{"formula": "3C-SiC", "sg": "F-43m", "case": "Mg on Si's site, 3C polytype, charge 0, spin 1, about C3v symmetry", "xc": "hybrid DFT (HSE06)", "remark": "such values missed their lab check; not corrected for spin contamination", "ZFS parameter D (spin-spin only) [MHz]": 1651, "unsigned ZFS E value (electron spin dipolar term only) [MHz]": 0.00}